Simulation summary

RhSbSe$_{4}$ (space group C2/m, monoclinic), at 600 K | r2SCAN+rVV10 | v$_{median}$ of heat carriers along the axis of smallest κ 1.2 km/s | median relaxation time of heat-carrying phonons along the lowest-κ direction 40 ps